## Ca2Mn2O5 (calcium manganese oxide) (Ima2, no. 46)
r2SCAN+U results
calculated energy gap for the semiconducting spin direction: 3.30 eV

## Mn4TiS8 (R-3m)
r2SCAN results
calculated energy gap for the semiconducting spin direction: 0.51 eV

## Fr4Rb3F8 (francium rubidium fluoride) (C2/m, no. 12)
r2SCAN results
calculated energy gap for the semiconducting spin direction: 5.64 eV

## Pu3I7Cl (P3m1, no. 156)
r2SCAN+rVV10 results
calculated energy gap for the semiconducting spin direction: 3.83 eV